Simulation summary

HSE06 on r2SCAN geometries run on amorphous InGaZnO_x (In/Ga/Zn molar ratio 1/3/2), O vacancy with one H 3.9 Å away (charge 0; as H on metal; the missing O was bonded to 2 Ga and 1 Zn; the metals nearest to the vacant site are Zn at 1.4 Å, Ga at 1.9 Å, Ga at 2.3 Å, Zn at 3.1 Å and Zn at 3.7 Å) (remark: not checked against measurements; a learned potential made the glass; this form is never the stable one in HSE06) finished: square root of the second central moment of the full EPR spectrum due to In, Ga and H hyperfine interactions = 58.1 mT, standard deviation of the complete electron paramagnetic resonance line shape from hyperfine coupling to all indium, gallium and hydrogen nuclei but the single largest contributor = 3.9 mT, effective fraction of the ~170-atom cell over which the spin is delocalised (participation ratio) = 0.037